{"formula": "N₂H₄* → 2 NH₂* on CH₂CHCH₂-precovered Mo(110) (2.7 CH₂CHCH₂/nm²)", "case": "slab cell with a surface area of 1.12 nm²", "xc": "RPBE//rev-vdW-DF2", "activation barrier from the adsorbed reactant [eV]": 0.16, "reverse activation barrier from the separately adsorbed products [eV]": 3.06, "energy of the transition state less that on the clean surface, both relative to the gas [eV]": 0.62}
{"formula": "the reaction C2H2* → 2 CH* on Rh(111)", "xc": "optB88-vdW//rev-vdW-DF2", "remark": "the same calculation in rev-vdW-DF2 missed its lab check", "activation barrier from the adsorbed reactant [eV]": 0.73, "energy of the transition state relative to the gas-phase reactant [eV]": -1.98}
{"formula": "SiClI₃* → SiClI₂* + I* on the Si-terminated (10-11) surface of hexagonal MoSi₂", "xc": "rev-vdW-DF2", "remark": "this method missed its lab check; the saddle has no imaginary mode on a rigid slab", "activation barrier from the adsorbed reactant [eV]": 0.26, "energy of the transition state relative to the gas-phase reactant [eV]": -0.45}
{"formula": "the reaction CHCHCHC* → CCHCHC* + H* on Si-terminated C54-TiSi2(111)", "xc": "rev-vdW-DF2", "remark": "this method missed its lab check; the surface itself rearranges", "activation barrier from the adsorbed reactant [eV]": 1.12}
{"formula": "surface reaction CH₃NH(a) → CH₃(a) + NH(a) over Al-terminated TiAl(110) (γ phase)", "xc": "rev-vdW-DF2", "remark": "this method missed its lab check", "activation barrier from the adsorbed reactant [eV]": 1.72}
{"formula": "reaction Ru(Cp)* → Ru(cyclo[CCHCHCHCH])* + H* on Ru(10-15)", "xc": "rev-vdW-DF2", "remark": "this method missed its lab check; the barrier may be far too high, as the path may not begin at the reactant's lowest pose", "activation barrier from the adsorbed reactant [eV]": 1.00}
{"formula": "decomposition of surface-bound CH₃CHCH₂ to surface-bound CH₃CCH₂ and hydrogen adatom on Cu(111)", "xc": "RPBE//rev-vdW-DF2", "remark": "the reactant is unbound in this method, so this means little", "activation barrier from the adsorbed reactant [eV]": 1.44}
{"formula": "the reaction Mo((CH3)3CN)(N(CH3)2)2* → Mo((CH3)3CN)(N(CH3)2)* + N(CH3)2* on Si-terminated Mo3Si(110)", "xc": "RPBE//rev-vdW-DF2", "activation barrier from the adsorbed reactant [eV]": 0.59}